Crystal & System & Theory & Computed E$_{gap}$ [eV] & experiment \\
\hline
(0 0 1)-oriented B1 rubidium chloride surface & 16.3 Å film & vdW-DF-cx & 5.3 & bulk RbCl (Fm-3m): band gap 8.3 eV \\